formula, space group, case, method, plasma frequency of the Drude term [eV]
tetragonal V3O7, "I4/mmm, tetragonal", -, "r²SCAN, from the optical spectrum", 1.72
Ca5CuSi3, P63/mcm, -, "r²SCAN, from the optical spectrum", 2.10
HoFe2Si2, I4/mmm, -, "r²SCAN, from the optical spectrum", 4.00
HfPdCuIn, F-43m, "wavelength: 555, thickness: 200", "PBEsol, from the optical spectrum", 4.18